Compound; Space group; Method; net magnetization [μ_B/atom]
NaLaCdO₃; Imm2, #44; HSE; 0.00